Computed values

1. gaseous VCl3(NMe2), name: trichloro(dimethylamido)vanadium: CCSD(T)//ωB97X-D3(BJ) (remark: not checked against measurements; spin-contaminated) vertical electron affinity (VEA) 2.26 eV
2. gaseous Mn(OH)(hfac), name: (hexafluoroacetylacetonato)(hydroxo)manganese: ωB97M-V//ωB97X-D3(BJ) (remark: not checked against measurements; spin-contaminated) vertical electron affinity (VEA) 1.50 eV, electron affinity (adiabatic) 2.04 eV, anion VDE 2.50 eV
3. gaseous NiF(iPr-amd), name: (N,N'-diisopropylacetamidinato)fluoronickel: PBE0-D3(BJ)//ωB97X-D3(BJ) (remark: not checked against measurements; the double hybrid and the other functionals disagree) vertical electron affinity (VEA) 0.80 eV
4. gaseous Ir(acac), name: (acetylacetonato)iridium: CCSD(T)//ωB97X-D3(BJ) (remark: not checked against measurements; spin-contaminated) vertical electron affinity (VEA) 0.42 eV
5. gaseous Fe(acac), name: (acetylacetonato)iron: CCSD(T)//ωB97X-D3(BJ) (remark: not checked against measurements; a ground state's spin is unsure; not a one-electron transition, so may not be a spectrum's first strong band) vertical electron affinity (VEA) 0.54 eV
6. gaseous Co(C2Me2)(CO)2(NO), name: (2-butyne)dicarbonyl(nitrosyl)cobalt: PBE0-D3(BJ)//ωB97X-D3(BJ) (remark: not checked against measurements; the double hybrid and the other functionals disagree) vertical electron affinity (VEA) 0.27 eV, anion VDE 1.52 eV